First-principles data

When the neutral point defect W_{Mo} in a sheet of Mo2O8W (supercell size: 33 atoms) is calculated with HSE06 (remark: doubtful), the work function is 5.77 eV.